Simulation summary

With r2SCAN, we obtain for Li substituting for Zn in Ti2ZnN (P63/mmc) (1 in 8) a unit-cell edge length a of 2.998 Å, a c-axis length of 13.44 Å, an average nearest-neighbor distance at the 12-coordinate dopant site of 2.926 Å and a change in average atomic volume of 0.538 %.
Calculations on a neutral Zn-site vacancy (V_Zn) (8-fold site) in Ca2Pt4Zn3Sn (No. 115) (periodic cell with 30 atoms) with HSE06 yield an electronic DOS in a window of about ±0.4 eV centered on the Fermi energy of 0.288 states/eV per atom.
Calculations on the (100) surface of Nb2Au (P4/nmm) (6.7 Å film) with HISS+SOC yield a calculated band-gap energy of 0.00 eV.
Calculations on Bi substituting for Te (Bi_Te) in Li8N2Te (No. 109) (site fraction 1/4) with r2SCAN yield a unit-cell edge length a of 7.171 Å, an average nearest-neighbor distance at the 12-coordinate dopant site of 2.963 Å and a change in average atomic volume of 0.493 %.
Calculations on the (010) surface plane of Ge2Sb2SeTe4 (No. 8) (11.8 Å thin film) with rMS-RPBEl (remark: doubtful: it includes the strain energy of another functional's geometry) yield a specific surface energy of 0.07 J m⁻².
With r²SCAN+rVV10, we obtain for a neutral Se-site vacancy (V_Se) in Rb2FeSe2O6 (No. 166) (periodic cell with 44 atoms) (remark: doubtful: the moment doesn't fit the electron count, so bands are partly filled on this k-mesh) a cell spin magnetic moment of 19.27 μ_B and a maximum site-projected spin moment of 3.957 μ_B.
With PBEsol, we obtain for Ag substituting for Ir (Ag_Ir) (site 2 of 3) in W2Ir5Pt (No. 38) (site fraction 1/20) an electronic DOS in a window of about ±0.4 eV centered on the Fermi energy of 0.682 states/eV per atom.
With PET-OMat-S (machine-learned potential), we obtain for the (11-20) surface plane of NdTlS2 (No. 166) (4.1 Å thin film) a specific surface energy of 0.42 J m⁻².